DFT results

According to HSE06, Au$_2$K$_6$Se$_3$S [R3] (remark: doubtful: it includes the strain energy of another functional's geometry) has an energy of mixing from K3AuSe2 and K3AuS2 in the R-3c structure of 1.356 meV/atom.